Simulation summary

## LaInTe2 in R3m, no. 160
LDA results
average volume per atom: 35.0 Å3/atom

## SnSiGe2 in R3m, no. 160, at 2 GPa
GFN1-xTB (tight binding) results
average volume per atom: 24.7 Å3/atom

## CdAsP in I212121, no. 24
r2SCAN+rVV10 results
average volume per atom: 23.4 Å3/atom

## In4S5Te in C2/m
r2SCAN results
formation enthalpy: -0.55 eV atom⁻¹

## BaHSI in P63mc, no. 186
PET-OMAD-S (machine-learned potential) results
bulk modulus B_0: 18 GPa

## BaLaPt2Bi2 in P-3m1
SevenNet-0 (machine-learned potential) results
elastic tensor component C44: 16.20 GPa
ν_H: 0.381
aggregate compressional wave velocity V_P: 2.575 km s⁻¹
polycrystalline transverse sound velocity: 1.129 km s⁻¹
θ_D^el: 122.8 K

## barium thioaluminate in I422, no. 97
HSE06 results
computed minimum vertical band gap: 4.953 eV
experiment: BaAl2S4 (cubic, Pa-3): band gap 4.1 eV

## YZrF6 in Fm-3m, +1% uniaxial strain along [110]
r2SCAN results
remark: without LO-TO splitting
highest optical phonon frequency at Γ: 531 cm-1

## Co2Pt8ZnCd in I4/mmm, no. 139, at 10 GPa
PBEsol results
average volume per atom: 13.9 Å3/atom

## 2H-tin disulfide in P-3m1, no. 164, biaxial ε_∥ = +1.6%, (10-10) plane
rVV10 results
wavenumber of the lowest-lying optical phonon at the Brillouin zone centre (negative if imaginary): 172.2 cm-1

## indium phosphide in P42/mnm, no. 136
DD-RSH-CAM results
computed minimum vertical band gap: 1.393 eV
experiment: InP (cubic (-43m), F-43m): band gap 1.35 eV

## Ca2GaNbO6 in I4/m, no. 87
rMGGAC results
remark: doubtful
hole effective mass (harmonic mean over directions): 2.031 m0